Calculated properties

According to r²SCAN+rVV10, ZnSeF6 [P-1, no. 2] has a ρ_calc of 3.84 g/cm³, a formation energy with respect to competing phases of 28 meV atom⁻¹ and an atomisation energy per atom of 3.31 eV per atom.
According to r2SCAN, PbO2 [Fm-3m] has a relative energy of the rutile phase of -120 meV atom⁻¹.
According to r2SCAN, Pt2TaB [P-3m1, no. 164] has a magnetization M of 0.0 μB per atom.
According to PBEsol, PtTa4C3 [P63/mmc, no. 194] has a ρ_calc of 15.89 g/cm³, a formation energy with respect to competing phases of 46 meV atom⁻¹ and a density of states at the Fermi energy of 0.36 per eV per atom.
According to HSE06 with spin-orbit coupling, Sn5In3Li3 [P-43m, no. 215] has an energy gap Eg from HSE06 with spin-orbit interaction of 0.00 eV and a signed inversion gap at the HSE06 level (positive if normal, negative if inverted) of -0.42 eV.
At the the learned potential PET-OMat, at its own relaxed structure and not DFT's level, InTbSb2 [P1, no. 1] shows a volume V after geometry optimisation with a machine-learned force field of 31.56 Å3/atom, an E_f (MLIP energies, MLIP-relaxed geometries) of -0.496 eV per atom and a ML-potential decomposition energy (negative if stable, all structures relaxed with the same potential) of 132 meV atom⁻¹.
According to r2SCAN, LaPtNbO6 [P21/m] has a magnetization M of 0.0 μB per atom.
According to r²SCAN+U, FeSbO4 (iron antimonate) [P-421m, no. 113] has a K0 of 207 GPa.
At the r2SCAN level, LaBaSbO5 [P212121, no. 19] shows a ΔHf of -2.7 eV per atom.
According to r2SCAN, Co2FeMo6B6 [Immm, no. 71] has a magnetization M of 0.0 μB per atom.
According to r²SCAN+rVV10, Ti3ScSb4 [Fmmm, no. 69] has a ρ_calc of 6.74 g/cm³, a formation energy with respect to competing phases of 15 meV atom⁻¹, an atomisation energy per atom of 4.47 eV per atom and a density of states at the Fermi energy of 0.37 per eV per atom.
At the r2SCAN level, MgF2 (magnesium fluoride) [P-62m, no. 189] shows a ΔHf of -3.6 eV per atom. When MgF2 (P42/mnm) is measured, the formation enthalpy is -1123.4 kJ/mol (298 K).
At the r2SCAN level, ZrWC2 [R-3m] shows a calculated bandgap of 0.0 eV.
At the r²SCAN+rVV10 level, Pd2La2S5 [P21/m, no. 11] shows a calculated bandgap of 0.0 eV.
At the r²SCAN+rVV10 level, LaCu3O2(CO3) [Pcca] shows a ρ_calc of 5.25 g/cm³, a formation energy with respect to competing phases of 90 meV atom⁻¹ and an atomisation energy per atom of 5.49 eV per atom.
At the the RPA on formation and cohesion (on r²SCAN's orbitals) level, ThCr2Si2-type Pd2BaAs2 shows a cohesive energy in the random-phase approximation of 3.72 eV per atom.